Computed values

CH3CH(CH3)CH2CH(CH3)CH3* on Ru(0001)
functional: rev-vdW-DF2
remark: this method missed its lab check on binding energies
adsorption free energy in the harmonic approximation at 200 °C and 10 Pa: 0.41 eV
adsorption free energy in the harmonic approximation at 300 °C and 10 Pa: 0.66 eV
adsorption free energy in the harmonic approximation at 400 °C and 10 Pa: 0.90 eV